DFT results

Task: estimate the DFT-LDA result for Bi$_2$Ca$_2$Sr$_2$S (#139).
Answer: computed band gap 0.57 eV

Q: What does r2SCAN+SOC give for ScLa$_2$Si$_2$ (#71)?
A: The energy of formation is -0.72 eV/atom.